According to transition-state theory on r2SCAN+rVV10, an adsorbed Ru monomer at a type-B step (triangular microfacet) on Cu(111) (remark: this method missed its lab check on barriers; the adatom is metastable, as it's lower once it enters or rearranges the surface) has a rate per path of hopping along the step's foot (25 °C) of 19000 s⁻¹, a rate per path of hopping along the step's foot (100 °C) of 800000 s⁻¹, a rate per path of hopping along the step's foot (250 °C) of 5.8e+07 s⁻¹ and a rate per path of hopping along the step's foot (400 °C) of 6.3e+08 s⁻¹.
According to transition-state theory on RPBE with PBEsol's prefactor, a lone rhodium adatom at a close-packed Rh(100) step (remark: the same calculation in r2SCAN+rVV10 missed its lab check on barriers) has a rate per path of hopping along the step's foot (25 °C) of 11 s⁻¹, a rate per path of hopping along the step's foot (100 °C) of 2300 s⁻¹, a rate per path of hopping along the step's foot (250 °C) of 1.1e+06 s⁻¹ and a rate per path of hopping along the step's foot (400 °C) of 3.3e+07 s⁻¹.
At the transition-state theory on RPBE with PBEsol's prefactor level, an isolated Ru adatom at the B step of Ru(0001) (triangular microfacet) whose edge row has Al in every third site (remark: the same calculation in r2SCAN+rVV10 missed its lab check on barriers; functionals disagree on its spin; the added element's arrangement is assumed) shows a rate per path of hopping along the step's foot (25 °C) of 69 s⁻¹, a rate per path of hopping along the step's foot (100 °C) of 8200 s⁻¹, a rate per path of hopping along the step's foot (250 °C) of 1.9e+06 s⁻¹ and a rate per path of hopping along the step's foot (400 °C) of 3.9e+07 s⁻¹.
According to transition-state theory on PBEsol with r2SCAN+rVV10's prefactor, a single Cu adatom at a close-packed step of Ir(100) (remark: the same calculation in r2SCAN+rVV10 missed its lab check on barriers) has a rate per path of hopping along the step's foot (25 °C) of 160 s⁻¹, a rate per path of hopping along the step's foot (100 °C) of 22000 s⁻¹, a rate per path of hopping along the step's foot (250 °C) of 5.7e+06 s⁻¹ and a rate per path of hopping along the step's foot (400 °C) of 1.3e+08 s⁻¹.